Calculated properties

Compound & Space group & Functional & Formation energy from the elements [eV/atom] \\
\hline
FeHfSb & F-43m & DFT-r2SCAN & -0.33 \\